Calculated properties

Formula, Space group, Case, Method, Remark, Result
(0001) NiAs-type chromium antimonide surface, "P63/mmc, no. 194", half a layer of Sb termination above Cr, r2SCAN meta-GGA, -, sphere-integrated magnetic moment of the topmost chromium atoms 3.52 Bohr magnetons
BaMg2Ge2, I4/mmm, "neutral Ba vacancy, Ba-rich", r2SCAN meta-GGA, -, ΔEf 2.9 eV
W2Sr3O9, "C2/c, no. 15", substitutional vanadium impurity at the tungsten site, r2SCAN with HSE06 band edges, further charges may be stable, emission FWHM at 300 K for electron capture in charge state 0 0.80 eV
Tm2MgSe4, Fd-3m, "(110) surface, ending in half a plane of Tm over Se", r2SCAN+rVV10, 4f levels left out, occupied surface-state energy relative to the VBM 0.97 eV; mean tensile surface stress (τ11 + τ22)/2 0.7 N/m